Calculations on a substitutional H impurity at the O site (H<sub>O</sub>) in bixbyite yttrium oxide with DD-RSH-CAM (remark: this charge state isn't settled) yield a closest hydrogen–yttrium distance, charge state -2 of 2.30 Å and a Δr(H) from the lattice site, q = -2 of 2.33 Å.
Calculations on a substitutional H impurity at the O site (H<sub>O</sub>) in trigonal yttrium oxyfluoride with DD-RSH-CAM yield a closest hydrogen–yttrium distance, charge state +1 of 2.37 Å, a Δr(H) from the lattice site, q = +1 of 0.01 Å, a closest hydrogen–yttrium distance, charge state -1 of 2.27 Å and a Δr(H) from the lattice site, q = -1 of 1.91 Å.